one Sn adatom at the triangular-microfaceted B step of the Zn(0001) surface by DFT-PBEsol (remark: the same calculation in r2SCAN+rVV10 missed its lab check on barriers) => edge-diffusion activation barrier at the lower step edge (hop mechanism) 0.173 eV, barrier for adatom descent by rolling over the step edge, from the upper-edge site 0.770 eV, activation energy for step descent via the exchange mechanism, starting at the upper edge 0.237 eV
one Ti adatom at the triangular-microfaceted B step of the Hf(0001) surface by RPBE (remark: the same calculation in r2SCAN+rVV10 missed its lab check on barriers; functionals disagree on its spin) => edge-diffusion activation barrier at the lower step edge (hop mechanism) 0.075 eV, barrier for adatom descent by rolling over the step edge, from the upper-edge site 1.109 eV, activation energy for step descent via the exchange mechanism, starting at the upper edge 0.317 eV